NaNi2BeAs (space group I4/mmm) by r2SCAN+rVV10 → maximum on-site magnetic moment 0.27 μB, μ_0M_s 0.00 T, absolute spin polarisation at the Fermi level 0.0 %, lowest energy among non-FM spin configurations, referenced to FM -4 meV per magnetic atom
V5Co4Ge4 (space group P-43m) by r2SCAN meta-GGA → maximum on-site magnetic moment 0.90 μB, μ_0M_s 0.07 T, absolute spin polarisation at the Fermi level 85 %, lowest energy among non-FM spin configurations, referenced to FM 31 meV per magnetic atom
Ba2NiF6 (space group I4/mmm) by r2SCAN+rVV10 → maximum on-site magnetic moment 1.66 μB, μ_0M_s 0.00 T, lowest energy among non-FM spin configurations, referenced to FM -81 meV per magnetic atom; vs experimental value: ordered moment 1.9 μB (tetragonal, for Ni, 4.2 K)
FeNb2O6 (space group P42/mnm) by r2SCAN meta-GGA → maximum on-site magnetic moment 3.48 μB, μ_0M_s 0.00 T, lowest energy among non-FM spin configurations, referenced to FM -2 meV per magnetic atom; vs experimental value: FeNb2O6 (Pbcn): ordered moment 3.87 μB (for Fe, 4.2 K)